DFT results

* parallel bilayer of WSi2N4 with its upper layer shifted 5/12 of the cell's long diagonal from AbBcBbA AbBcBbA stacking, under a vertical pressure of 8 GPa, sites lettered from the bottom, anions in capitals, AbBcBbA BcCaCcB is at 1/3: r2SCAN+rVV10 (remark: not checked against measurements) energy (enthalpy) relative to AbBcBbA BcCaCcB stacking 20.71 meV per unit cell, interlayer distance between facing atomic planes 2.634 angstrom, Δφ (electrostatic potential in vacuum, above minus below) 239.6 mV